First-principles data

Nb<sub>4</sub>Zr<sub>3</sub>N<sub>7</sub> (Cm), neutral Zr vacancy (site 2 of 3), 42-atom host supercell, chemical potentials taken from the elemental phases
functional: r2SCAN meta-GGA
E<sub>form</sub>: 2.33 eV

Nb<sub>2</sub>Ti<sub>3</sub> (I4/mmm), neutral Ti vacancy (next to 5 Nb and 5 Ti), 25-atom supercell, Nb-rich conditions
functional: GGA-PBEsol
E<sub>form</sub>: 1.69 eV